Calculations on cubic ZrCoNiSn (F-43m) with PBEsol yield an electronic DOS in a window of about ±0.4 eV centered on the Fermi energy of 0.911 states/eV per atom.

With M06-SX, we obtain for Cl substituting for O in TiVO3 (R-3) (1 in 24) a calculated largest spacing between adjacent energy levels near the Fermi level of 1.687 eV, a calculated energy gap between occupied and unoccupied states of 1.687 eV, a net μ_spin per cell of 1 μ_B and a largest atomic spin magnetic moment of 2.553 μ_B.

Calculations on Nb substituting for Mo (site 1 of 3) in Ti5Mo3N4 (Pmm2) (1 in 6) with r2SCAN yield an electronic DOS in a window of about ±0.4 eV centered on the Fermi energy of 0.625 states/eV per atom.

Calculations on S(O) (next to 2 Ti) in orthorhombic barium titanate (BaTiO3) (Amm2) (1/24 substitution) with r2SCAN yield a substitutional energy of 3.99 eV.